Computed values

Q: What does PBEsol ΔSCF on r2SCAN+rVV10 geometries give for an I atom (in HI2Si; bonded to Si; one of 2 alike) of reacted SiH2I2 (split into HI2Si (on O) and H (on Si)) on dried amorphous SiO2, with strained, exposed Si and 1.4 free OH per nm² (coverage 0.69 per nm²) (remark: not checked against measurements; one small patch, and a learned potential made the glass; the surface is metastable, as it has a lower form; other products may be lower)?
A: The ΔBE(I 3d5/2) vs. I bonded to Si in SiH$_2$I$_2$(g) is -0.71 eV.